Crystal  Space group  System  Method  Remark  ²⁷Al nuclear quadrupole coupling constant (NQCC) [MHz]  Atomic spin population (Voronoi partitioning) [electrons]
wurtzite AlN  P63mc  Ge on Al's site next to interstitial H, charge +1, spin 1/2, about Cs symmetry, nucleus: Al with 4 N at 1.88 to 1.96 Å and 1 H at 1.99 Å, 1.99 Å from the atom with the most spin, mean of 2 alike  DD-PBE0 on HSE06 geometries  this charge is never the stable one  6.48  0.004
α-Al2O3  R-3c  C on O's site next to C on O's site, charge +1, spin 1/2, about C1 symmetry, nucleus: Al with 5 O at 1.84 to 2.02 Å and 1 C at 2.10 Å, 3.0 Å from the atom with the most spin  r2SCAN on HSE06 geometries  -  -3.37  0.068